Simulation summary

BaAu4In [C2/m]
functional: r2SCAN meta-GGA
Bader volume averaged over Ba sites: 25.5 Å³
Bader volume averaged over Au sites: 24.5 Å³
Bader volume averaged over In sites: 20.1 Å³

NaSrIrH₆ (sodium strontium iridium hydride) [F4̄3m]
functional: r2SCAN meta-GGA
Bader volume averaged over Na sites: 9.4 Å³
Bader volume averaged over Sr sites: 18.2 Å³
Bader volume averaged over Ir sites: 20.0 Å³
Bader volume averaged over H sites: 9.3 Å³